Calculated properties

r2SCAN+rVV10 predicts that TiCp(OMe)3 adsorbed on α-cristobalite SiO2(101) with 4.9 single silanols per nm² (intact molecule, surface coverage 0.61 nm^-2) (remark: this method missed its lab check) has an adsorption energy (negative if bound) of -1.25 eV.

r2SCAN with a full core hole predicts that an O atom (of a hydroxyl; neighbours Zn at 2.02 Å (which has 4 O), Ga at 2.16 Å (5 O), In at 2.32 Å (6 O); H at 0.991 Å; 0.99 Å from the defect) at interstitial H (charge +1; as a hydroxyl; nearest metals Zn at 2.4 Å, Zn at 2.5 Å, In at 2.6 Å, Ga at 2.9 Å and In at 3.0 Å) in InGaZnO4 quenched into the amorphous state at 3 K ps⁻¹ (remark: such values missed their lab check; a learned potential made the glass; includes a lasting rearrangement of the glass) has a shift of the onset of the O K-edge absorption (relative to the same atom without the defect) of 1.61 eV and a shift of the centroid of the O K-edge absorption (relative to the same atom without the defect) of 0.86 eV.

optB88-vdW//rev-vdW-DF2 predicts that AlCpI adsorbed on Al/Sc-terminated Al3Sc(111) (remark: the same calculation in rev-vdW-DF2 missed its lab check) has a formation energy (against Al(s), CH4(g), HI(g) and H2(g)) of 3.09 eV.

rev-vdW-DF2//r2SCAN+rVV10 predicts that AlMe3 adsorbed on Si(111), with one CH3 on each top Si atom (intact molecule, surface coverage 0.87 nm^-2) (remark: not checked against measurements; counts from the monomer, though the vapour can be largely dimers) has an adsorption energy (negative if bound) of -0.40 eV.

ωB97M-V//ωB97X-D3(BJ) gives the gas-phase dipolar dissociation e⁻ + NiCl2(OH2) → NiCl2⁻ + H2O⁺ + e⁻ (remark: not checked against measurements) a thermochemical threshold energy at 0 K of 10.29 eV.

PBEsol + defect scattering theory gives Ni3Si (trinickel silicide) [Pm-3m] (remark: not checked against measurements; it's magnetic in only some functionals) a residual resistivity per at.% of excess Ni (dilute limit, with Ni on Si's site as the compensating defect) of 69.8 μΩ cm.

harmonic transition-state theory on r2SCAN+rVV10//rev-vdW-DF2 predicts that the reaction BN* → B* + N* on Ru(0001) (remark: the same calculation in rev-vdW-DF2 missed its lab check on barriers) has a log10 of the forward rate constant in s⁻¹ (200 °C) of 1.9, a log10 of the forward rate constant in s⁻¹ (300 °C) of 3.8, a log10 of the forward rate constant in s⁻¹ (400 °C) of 5.2 and a log10 of the backward rate constant in s⁻¹ (300 °C, per site at unit coverages) of -0.3.

ωB97X-D3(BJ) predicts that gaseous V(SH)⁺ (quartet, cation of: (sulfanyl)vanadium) has a V-S distance of 2.201 Å.

CCSD(T)//ωB97X-D3(BJ) gives gas-phase negative ion formation via e⁻ + IrI(CO)3 → Ir(CO)3 + I⁻ (remark: not checked against measurements) a thermochemical threshold energy at 0 K of 0.07 eV.

r2SCAN+rVV10 gives (di-sec-butylamino)silane adsorbed on hydroxylated α-Al2O3(0001), with 15.3 bridging OH per nm² (coverage 0.73 per nm², intact) (remark: not checked against measurements) an adsorption energy (negative if bound) of -0.83 eV.

r2SCAN-D4//ωB97X-D3(BJ) gives the gas-phase dissociative electron attachment e⁻ + GaF3(PMe3) → GaF2(PMe3)⁻ (as loosely held pieces) + F (remark: not checked against measurements) a thermochemical threshold energy at 0 K of 3.69 eV.

HSE06-D3(BJ)//r2SCAN+rVV10 predicts that the reaction H2(g) + C2H5* → H* + C2H6(g) (exchange with a surface group; the molecule's H atom bonds to the surface group's C atom, and the rest of the molecule stays on the surface) at a surface Ga atom on otherwise H-covered GaN(0001) (H on three top atoms in four, a neighbouring Ga bears H, 1.05 nm² cell) (remark: not checked against measurements) has an adsorption energy before reaction (negative if bound) of -0.25 eV, a reaction energy (from the separated reactants to the separated products) of -0.05 eV, a reaction energy (from the separated reactants to the adsorbed products, before desorption) of -0.55 eV and a desorption energy of the gaseous product of 0.50 eV.

PBEsol + dilute-defect thermodynamics predicts that Ni on Al's site in Al3Ni [Pnma] (site of multiplicity 8 and symmetry 1) (remark: not checked against measurements) has an effective (Arrhenius) formation energy at 300 °C (stoichiometric crystal) of 1.05 eV, an effective (Arrhenius) formation energy at 300 °C (0.2 at.% excess Al) of 2.46 eV and an effective (Arrhenius) formation energy at 300 °C (0.2 at.% excess Ni) of 0.00 eV.

RPBE ΔSCF on r2SCAN+rVV10 geometries gives a surface Ir atom (bonded to 9 Ir, and to I of the adsorbate; 1.2 Å below the adsorbate-free surface's top heavy atom; one of 4 alike) beside reacted HfI4 (split into HfI3 (on Ir and O) and I (on Ir)) on Ir(111)-(2×2)-O (θ = 1/4, fcc sites) (adsorbed at an areal density of 0.98/nm²) (remark: its lab check passed, but had no case like this; other products may be lower) a core-level Ir 4f7/2 binding energy (from the Fermi level, calibrated to one measured line) of 60.45 eV and a core-level Ir 4f7/2 binding-energy shift (relative to the substrate's own line) of -0.35 eV.

r2SCAN+rVV10 predicts that the (010) 180° domain wall in orthorhombic Pca21 HfO2 (-2% biaxial strain across the polar axis, wall with polar layers in register and the tetragonal pattern reversed (locally Pbca)) has a mean bond length of Hf (inside a domain) of 2.125 Å, a mean bond length of Hf (at the wall) of 2.124 Å and a mean bond length of Hf (at the moving wall's transition state) of 2.113 Å.

RPBE predicts that hydrogen at the coincidence-lattice interface of molybdenum (110) with the (0001) face of β-phase Si3N4 (area per solute 1.05 nm², supercell with 15:2 surface cells, rotation angle 19.5°, in-plane strains in Si3N4 of 3.6% and 1.5%) (remark: the same calculation in r2SCAN missed its lab check; an idealized interface, with no sites tried inside the Si3N4; the fracture surfaces are metastable) has a Rice-Wang change in the work of separation per solute atom (negative if embrittling) (solute on the Mo fracture surface) of -0.30 eV.

r2SCAN meta-GGA gives As-site N in zinc blende gallium arsenide (charge state q = 0) a displacement of N from the lattice site of 0.00 Å.

harmonic transition-state theory on RPBE//rev-vdW-DF2 gives N2H4* + Cl* → NH2NH* + HCl* on Mo(110) (remark: only an estimate, as no saddle converged) a log10 of the forward rate constant in s⁻¹ (200 °C, per site at unit coverages) of -5.3, a log10 of the forward rate constant in s⁻¹ (300 °C, per site at unit coverages) of -1.9, a log10 of the forward rate constant in s⁻¹ (400 °C, per site at unit coverages) of 0.6 and a log10 of the backward rate constant in s⁻¹ (300 °C, per site at unit coverages) of 5.8.

rev-vdW-DF2 predicts that the band of the rock of GeH2 bonded to two Ge (one mode per cell) at the reacting site before the step H* + H* → H2(g) (with both atoms from the first of two neighbouring top atoms that aren't dimerised (GeH-H and GeH-H); each site atom also has an outer H) on (2×1) phase of H-covered Ge(001) (slab model with a cell area of 2.6 nm²) (remark: not checked against measurements) has an infrared intensity (per cell, field normal to the surface) of 0.0 km/mol.

DFT (PBEsol) predicts that Li at an interstitial site in wurtzite aluminum nitride (at the energy minimum of the migration path) (remark: not checked against measurements) has a lowest principal value of the elastic dipole (positive if it expands the crystal) (charge +1, Fermi level at the valence band top) of 2.5 eV, a middle principal value of the elastic dipole (positive if it expands the crystal) (charge +1, Fermi level at the valence band top) of 2.5 eV and a highest principal value of the elastic dipole (positive if it expands the crystal) (charge +1, Fermi level at the valence band top) of 10.2 eV.

ωB97M-V//ωB97X-D3(BJ) gives the gas-phase dissociation NbF5(AsH3) → NbF5 + AsH3 (remark: not checked against measurements) a bond dissociation energy at 0 K of 0.36 eV.

r2SCAN+rVV10 on r2SCAN geometries gives Al interstitial in hydrogenated amorphous silicon nitride (a-SiN:H, 20 at.% H) (mean of per-cell minimum-energy sites) (remark: not checked against measurements; the glass is a bond-switching model; the guest binds to a flaw of the glass in some cells) a transition level above valence band (+3/+1) of 0.41 eV.

r2SCAN meta-GGA gives a free-standing 1.11 nm thick (0001) film of MoP [P-6m2] (7 atomic layers, both faces P-terminated) (remark: this method missed its lab check on elements' work functions) a work function of 5.61 eV.

RPBE + Boltzmann transport predicts that CrB-type yttrium monosilicide [Cmcm] (remark: the same calculation in r2SCAN missed its lab check) has a phonon-limited resistivity at 295 K (along a) of 73.5 μΩ cm, a phonon-limited resistivity at 295 K (along b) of 38.8 μΩ cm, a phonon-limited resistivity at 295 K (along c) of 12.1 μΩ cm and a phonon-limited resistivity at 295 K (averaged over directions) of 24.7 μΩ cm.

r2SCAN+rVV10 gives Li-Y co-doped wurtzite ZnO with 16.7% Li and 16.7% Y on the cation sites (no applied stress, one SQS realization with cell contents Zn32Li8Y8O48, uniformly poled (one domain)) (remark: this method missed its lab check) a piezoelectric constant d33 of 22.7 pm/V, a piezoelectric constant d31 of -10.2 pm/V, a piezoelectric constant d15 of -11.7 pm/V and a piezoelectric constant d33,f of a clamped film (along c) of 10.87 pm/V.

rev-vdW-DF2 gives SiHOC(CH3)(CHC(CH3)(O))* → acac* + SiH* on Rh(211) (acac: acetylacetonate) a O-Si distance in the transition state (breaking bond) of 2.19 Å, a magnitude of the transition state's imaginary frequency (rigid slab) of 144 cm-1, a net Bader charge on the adsorbate in the transition state of 0.15 e and a zero-point correction to the forward barrier of 0.03 eV.

r2SCAN on PBEsol geometries gives amorphous-phase Ta36Si24N40 (generated by melt quenching) (remark: a learned potential made the glass) a density of states at the Fermi level of 0.29 states/(eV atom).

ωB97X-D3(BJ) predicts that the gas-phase reaction Si(CH3)3(OCH3) + Si(NH2)(OSiH3)3 → Si(CH3)3(NH2) + Si(OCH3)(OSiH3)3 (second reactant: a molecular model of an amino group on oxide; surface modeled: silicon oxynitride) has a reaction entropy at 298 K and 1 bar of 4.6 J/(mol K) and a zero-point contribution to the reaction enthalpy of -0.3 kJ/mol.

DD-PBE0 gives interstitial H in amorphous In-Ga-Zn oxide (In:Ga:Zn = 1:3:6) (154-atom sample no. 7, Fermi level at the conduction band minimum, against ½H2) (remark: a learned potential made the glass; the activation energy is too high, to judge by measurements) a lowest formation energy plus long-range migration barrier (charge +1) of 1.11 eV.

B2GP-PLYP-D3(BJ)//ωB97X-D3(BJ) gives the gas-phase dissociative ionization e⁻ + Si(NEtMe)(OMe)3 → Si(NEtMe)(OMe)2 + OCH3⁺ (rearranged) + 2 e⁻ (remark: not checked against measurements) a thermochemical threshold energy at 0 K of 12.42 eV.

HSE06 on r2SCAN+rVV10 geometries gives wurtzite GaN doped with 8.33% Lu on the cation sites ((0001) layer biaxially strained by -1%, one Ga44Lu4N48 quasirandom cell, no configurational averaging) (remark: this method missed its lab check) a calculated band gap (counting any defect levels) of 3.4 eV.

transition-state theory on HSE06-D3(BJ)//r2SCAN+rVV10 gives bis(ethylcyclopentadienyl)ruthenium adsorbed on a full inhibitor layer of trimethoxy(propyl)silane (bound by Si(nPr)(OMe)3 + H* → SiC5H13O2* + CH4O; 2.0 per nm²), less one molecule per cell, on amorphous WO3 with 4.1 OH per nm² (a model of tungsten's native oxide) (1.46 nm² cell, gas at 10 Pa) (remark: not checked against measurements; one patch of a glass that a learned potential made; with estimated vibrations) a log10 of the equilibrium fractional coverage by the intact molecule, ignoring reactions (250 °C) of -3.9.